Crystal  Symmetry  System  Functional  Remark  Result
β-Ga2O3  C2/m  Ca on Ga's site, on the Ga site with 6 O neighbours at a mean 2.00 Å, net spin 2 μB at charge +1 and 1 μB at charge 0, in a metastable form at charge 0  HSE  the carrier changes its orbital on the way; from an extrapolated curve; such barriers missed their lab check, and real ones can be far lower  Marcus barrier height for electron trapping at the defect with charge +1 1.67 eV
hydroxylated (101) face of α-cristobalite SiO$_{2}$ with 4.9 OH nm⁻² present as single silanols  -  band of the Si-O stretch of OH bonded to Si (mixed with the motion of the slab's own bonds; 4 modes per cell) at the reacting site after the step O-HfCl3* + glycol → O-HfCl2(OCH2CH2OH)* + HCl (earlier: HfCl4 binds at O-H and loses Cl as HCl), 1.6 nm² cell  rev-vdW-DF2  not checked against measurements; the product may have lower forms  IR band intensity per simulation cell (electric field along the surface normal) 61 km/mol
ordered Hf$_{0.5}$Zr$_{0.5}$O$_{2}$  Pc  yttrium on the hafnium site neighboring the hydrogen interstitial, polar orthorhombic phase, Hf and Zr in alternate (001) planes, charge -1, spin 1/2, about C1 symmetry, nucleus: O with 1 Hf at 2.10 Å, 2 Zr at 2.13 to 2.20 Å and 1 Y at 2.38 Å, 2.2 Å from the atom with the most spin  r2SCAN on HSE06 geometries  this charge is never the stable one; in a test radical the isotropic part was over 25% off the all-electron value  isotropic ¹⁷O HFCC -13.3 MHz; A$_{dip}$(¹⁷O) (A∥ = A$_{iso}$ + 2A_dip) -5.63 MHz
ligand redistribution WBr₅(g) + SiH(CH₃)₃(g) → WHBr₄(g) + SiBr(CH₃)₃(g)  -  -  CCSD(T)//ωB97X-D3(BJ)  not checked against measurements; strong spin-orbit coupling is left out  ΔH$_{r}$(T = 298 K) -30.8 kJ mol⁻¹
clean NiO(100) surface  -  reaction Ni* + 2 HCl(g) + TMEDA(g) → Ni vacancy holding 2 H + NiCl2(TMEDA)(g) (TMEDA = tetramethylethylenediamine) at a top Ni atom (originally bonded to 5 O), 1.38 nm² cell  RPBE//r2SCAN+rVV10  not checked against measurements  overall reaction energy per removed atom -1.35 eV
adsorbed SiF$_{2}$ on the Mo–Si-terminated t-MoSi$_{2}$(110) surface (t = tetragonal)  -  -  detailed balance with unit sticking on r2SCAN+rVV10//rev-vdW-DF2  the same calculation in rev-vdW-DF2 missed its lab check on binding energies  lg(k$_{des}$/s⁻¹) at T = 200 °C -8.7; lg(k$_{des}$/s⁻¹) at T = 300 °C -4.4; lg(k$_{des}$/s⁻¹) at T = 400 °C -1.4
Ta/Pt(100) (single adatom)  -  -  GGA-PBEsol  the same calculation in r2SCAN+rVV10 missed its lab check on barriers; the adatom is metastable, as it's lower once it enters or rearranges the surface  minimum activation energy for surface diffusion by hopping 2.087 eV; activation barrier for atomic exchange between the adatom and the surface layer 0.266 eV
P vacancy near the Al$_{2}$O$_{3}$/InP(001) (In-terminated) interface  -  1.9 Å into the InP from interface 2, the lower cation-terminated (001) face of InP against Al2O3, at a site bonded to 4 In  HSE  one site in one model; a metastable level; the defect moves or rebonds away from this site; includes a wider rearrangement of the stack; this method missed its lab check; includes rebonding  ΔQ (+2/+1) 17.8 amu^½ Å
palladium monosilicide  Pnma  freestanding (010) thin film (t = 1.21 nm), 7 atomic layers, 300 K, current along [100], by projection on atomic spheres  r²SCAN  -  G$_{layer}$/G$_{total}$ (ballistic, layer 1 from the top, Pd/Si) 17.9 %; G$_{layer}$/G$_{total}$ (ballistic, layer 2 from the top, Pd/Si) 13.4 %; G$_{layer}$/G$_{total}$ (ballistic, layer 3 from the top, Pd/Si) 12.4 %; G$_{layer}$/G$_{total}$ (ballistic, layer 4 from the top, Pd/Si) 12.7 %
2×1-reconstructed Ge(001), otherwise H-terminated  -  reaction P(SiH3)3(g) → P(SiH3)2* + SiH3* (dissociative adsorption) at the two atoms of one dimer (bare Ge and bare Ge), 2.56 nm² cell  HSE06-D3(BJ)//r2SCAN+rVV10 with a ωB97M-V cluster correction  not checked against measurements  pre-reaction adsorption energy, negative when bound -1.57 eV; overall reaction energy, from the separated reactants to the product -2.31 eV
F-43m BP containing 6.7×10²⁰ cm⁻³ of Sn_B defects (1.56% of B sites)  -  periodic array of neutral dopants, at the undoped r2SCAN lattice, no spin-orbit coupling  HSE06 on r2SCAN geometries  not checked against measurements  E$_{F}$ − E$_{C}$ (rigid-band approximation, undoped host at the same electron concentration) 0.200 eV; density of states at the Fermi energy for a rigid-band model of the pristine host with equal electron density 5.2e+21 per eV per cm³
pristine AlN(10$\bar{1}$0)  -  ordered monolayer of the alcohol C10H5F17O (R-OH → RO* + H*, R = 1H,1H,2H,2H-perfluorodecyl, H* on a surface anion), 2.16 molecules per nm², 1 per cell  rev-vdW-DF2  -  count of tail torsion angles in the gauche state 0 per cell; average number of molecule–surface bonds 2 per molecule; O_ads–Al_surf bond distance 1.74 Å; F_ads–Al_surf bond distance 2.15 Å
amorphous indium gallium zinc oxide with an atomic ratio of In:Ga:Zn = 5:1:3  -  O atom (bonded to 2 In and 1 Zn; 2.96 Å from the defect) at an O vacancy holding one H (charge -1; as H on metal; the missing O was bonded to 2 In and 2 Zn; nearest metals In at 1.6 Å, In at 2.0 Å, Zn at 2.1 Å, Zn at 3.2 Å and Zn at 3.5 Å)  r²SCAN  not checked against measurements; a learned potential made the glass; metals trap two of the electrons, and in HSE06 such forms are almost never as stable as charge +1; without the cell's charged background, about 0.2 eV higher per unit of positive charge; with the core hole its sign may differ  initial-state O 1s core-level binding energy shift relative to the O average in the defect-free film 0.01 eV; O 1s BE shift (initial state only, same atom, defective minus pristine) 0.04 eV
4H-silicon carbide  -  rhodium on the silicon site, 4H polytype, charge -2, spin 3/2, on the hexagonal site of Si, about C3v symmetry, nucleus: Si with 4 C at 1.83 to 1.90 Å, 3.08 Å from the atom with the most spin, mean of 3 alike  HSE  -  net spin within the atom's Voronoi cell 0.035 electrons; atomic s spin population ρ$_{s}$ (PAW sphere) 0.001 electrons; N$_{p}$↑ − N$_{p}$↓ in the atom's PAW sphere 0.001 electrons; integrated d spin density inside the atomic PAW sphere 0.010 electrons
fluorinated m-HfO$_{2}$(001) with 7.6 bridging F/nm²  -  surface Hf atom (bonded to 4 O and 2 F, and to O of the adsorbate; 1.0 Å below the adsorbate-free surface's top heavy atom) beside reacted hexafluoroacetylacetone (enol) (split into C5HF6O2 (on Hf) and H (on O)), coverage 0.95 per nm²  HSE06 ΔSCF on r2SCAN+rVV10 geometries  its lab check passed, but had no case like this; one of several forms of this termination; the surface is metastable, as it has a lower form; other products may be lower; less sure for a transition metal in a compound  Hf 4f7/2 binding energy shift relative to the substrate peak 0.12 eV
reaction NiO(iPr-dad)* → NiO* + iPr-dad* on Ni(111)  -  iPr-dad: 1,4-diisopropyl-1,4-diazabutadiene  rev-vdW-DF2  this method puts whole depositions too far uphill  energy change of the surface reaction, each species adsorbed on its own 0.82 eV
beta-silicon nitride  -  magnesium on the silicon site neighboring a silicon-on-nitrogen antisite defect, charge -2, spin 1/2, on the N site with 3 Si at a mean 1.74 Å, about Cs symmetry, nucleus: Si with 4 N at 1.69 to 1.74 Å, 4.14 Å from the atom with the most spin, mean of 2 alike  DD-PBE0 on HSE06 geometries  -  net spin within the atom's Voronoi cell 0.009 electrons
clean InN(000-1)-2×2 with In adatoms  -  reaction N2H4(g) → N2H3* + H* (dissociative adsorption; N2H3 goes to the In adatom and H to the N rest atom) at an adatom and the nearest rest atom (bare In and bare N), 1.30 nm² cell  RPBE//r2SCAN+rVV10  r2SCAN+rVV10 missed its lab check on barriers  surface reaction barrier from the adsorbed reactant, E$_{act}$ 0.27 eV; ΔE$_{TS}$ with reactants at infinite separation as reference -0.47 eV; reverse barrier 1.40 eV
sphalerite-type ZnO with S on 8.33% of the anion positions  -  stress-free, Zn48O44S4 cell  r2SCAN+rVV10  not checked against measurements  energy relative to the wurtzite phase 18.4 meV per formula unit
Sr-doped layered hexagonal Zn$_{0.67}$Mg$_{0.33}$O (4.17% of cation sites, layers held flat)  -  stress-free, one quasi-random Zn30Mg16Sr2O48 cell  r2SCAN+rVV10  -  effective coordination number of Zn 4.5; average length of bonds to Zn 2.038 Å; effective coordination number of Mg 4.7; average length of bonds to Mg 2.036 Å; effective coordination number of Sr 5.0; average length of bonds to Sr 2.315 Å
reaction Ir(EtCp)(chd)* → Ir(cyclo[C(CHCH3)CHCHCHCH])(chd)* + H* on Ir(111) precovered with 3.7 NH per nm²  -  1.61 nm² cell, chd: 1,3-cyclohexadiene  r2SCAN+rVV10//rev-vdW-DF2  the same calculation in rev-vdW-DF2 missed its lab check on clean surfaces' barriers; the layer has a lower arrangement that the search missed; the search may have missed a lower arrangement of the layer  E$_{a}$ from the adsorbed reactant 1.05 eV
(B, Y) co-doped layered hexagonal AlN with 4.17% B and 4.17% Y on the cation sites, layers held flat  -  stress-free, one quasi-random Al44B2Y2N48 cell  r²SCAN  not checked against measurements  energy relative to the wurtzite phase 270.1 meV per formula unit
gas-phase dissociative ionization e⁻ + Fe(acac)3 → Fe(acac)2⁺ + acac + 2 e⁻  -  acac: acetylacetonato  r2SCAN-D4//ωB97X-D3(BJ)  not checked against measurements  0 K thermochemical limit for the reaction 8.82 eV
gaseous Al(OiPr)  -  name: isopropoxoaluminium  binary-encounter-Bethe (BEB) theory on G0W0 levels//ωB97X-D3(BJ)  this method missed its lab check  peak electron-impact total ionization cross section (TICS) 13.9 Å²